{"compound": "C4H5N3O2", "space_group": "P1", "system": "P = 4 GPa", "method": "HSE12", "computed band gap [eV]": 3.30}